Formula & Case & Theory & Remark & Result \\
\hline
Ga dangling bond back-bonded to three N atoms near the Al₂O₃/Al₀.₂₅Ga₀.₇₅N(0001) interface & distance from interface 1 0.8 Å, within Al₀.₂₅Ga₀.₇₅N, (0001) Ga-face in contact with Al₂O₃ & HSE06 & one site in one model; this method failed its lab check on Si and SiC & transition level above valence band of Al0.25Ga0.75N (+1/0) 3.00 eV; transition level below conduction band of Al0.25Ga0.75N (+1/0) 0.72 eV; transition level above valence band of amorphous Al2O3 (+1/0) 3.22 eV; transition level below conduction band of amorphous Al2O3 (+1/0) 2.22 eV; transition level above valence band of Al0.25Ga0.75N (0/-1) 3.42 eV; transition level below conduction band of Al0.25Ga0.75N (0/-1) 0.30 eV \\
N dangling bond (backed by two Ga and one Al) near the interface of Si₃N₄ on the polar faces of Al₀.₂₅Ga₀.₇₅N & distance from interface 2 1.0 Å, within Al₀.₂₅Ga₀.₇₅N, (0001̄) N-face in contact with Si₃N₄ & TASK & one site in one model; a metastable level in HSE06; the defect moves or rebonds away from this site; a nearby site is lower; a lower state of another sort isn't counted; the same calculation in HSE06 failed its lab check on Si and SiC & transition level above valence band of Al0.25Ga0.75N (+1/0) 1.32 eV; transition level above valence band of Al0.25Ga0.75N (0/-1) 0.76 eV \\